## Al4MoW3B4 (space group Imm2)
r²SCAN results
B0: 239 GPa

## VTiSiO6 (space group P42nm)
r²SCAN+U results
shear modulus μ: 145 GPa
modulus of elasticity in tension: 367 GPa

## PS2 (space group P-3m1), spin-orbit: if heavy
r²SCAN with the coupling to phonons results
Sommerfeld coefficient γ (r2SCAN, SOC-corrected where applicable): 5.39 mJ/(mol K²)

## Ni2CaSrH6 (space group P4/mmm)
r²SCAN, from the optical spectrum results
free-carrier plasma energy: 4.96 eV

## AgRhSm2 (space group Fm-3m)
r²SCAN results
energy width of the hyperbolic regime: 0.00 eV
chroma C*: 5
lightness index L*: 74
color coordinate a*: -5
b*: 3
minimum principal-axis plasma energy ħω_p,min: 5.29 eV

## BeB2S4 (space group Pc)
Boltzmann equation in the hybrid HSE06 results
proportion of lattice thermal conductivity due to interband phonon tunnelling at 300 K (Boltzmann transport, HSE06): 0.26 %
κph anisotropy ratio (max/min, 300 K, HSE06-BTE): 1.37
κL along the lowest-κ direction at 300 K (HSE06, BTE): 43.27 W/(m K)
mean relative phonon linewidth at 300 K (BTE, HSE06): 0.38 %
directionally averaged HSE06 κL at 300 K: 50.6 W/(m K)

## orthorhombic TiLaO3, u: 7.0, double counting: following, bands: r2scan, kelvin: 600, wavelength: 633
r²SCAN+DMFT at 600 K with U = 7 eV and no U on the anions, paramagnetic, from the conductivity under 0.5 eV results
remark: as a metal, which may be false
plasma energy from the DMFT conductivity integrated up to 0.5 eV: 1.73 eV

## W6VO12 (space group R3)
r²SCAN results
enthalpy of formation: -2.06 eV atom⁻¹

## Mo6ScDy7O30 (space group R-3), no spin
r²SCAN+U results
B0: 156 GPa

## MoBS3 (space group P-3m1)
r²SCAN+rVV10 results
enthalpy of formation: -0.78 eV atom⁻¹

## Cu2HgTiTe4 (space group P-42m), temperature: 300
Boltzmann equation in PET-MAD, on a structure that the potential relaxed and DFT didn't results
average phonon broadening relative to mode frequency at 300 K from the BTE with a machine-learning force field: 35.89 %

## InSb4Te7 (space group P-3m1)
r²SCAN+rVV10, for the best-conducting or the mean polarisation results
remark: above a zero of ε1 at 0.22 eV that is too damped to count
lowest plasmon excitation energy (polarization-averaged or polarized along the best-conducting direction): 16.09 eV